Simulation summary

2H-MoS2 (No. 194), N(S)–F(S), 2H polytype, at the measured lattice, charge 0, atom: Mo with 1 N at 1.98 Å, 1 F at 2.27 Å and 4 S at 2.39 to 2.40 Å, 2.0 Å from the defect by PBEsol ΔSCF on r²SCAN geometries (remark: such values missed their lab check, which had only other elements) -> Mo 3d core-electron binding energy shift (ΔCEBE) relative to the pristine lattice 0.31 eV
h-BN on monolayer MoS2, Mo atom (bonded to 6 S at 2.39 Å; 3.1 Å into the monolayer MoS2 from the interface) in a stack by HSE06 ΔSCF on HSE06+D3(BJ) geometries (remark: atoms' shifts narrowly missed their lab check; one small model of the interface) -> core-level Mo 3d binding-energy shift (relative to the mean line inside the monolayer MoS2) 0.00 eV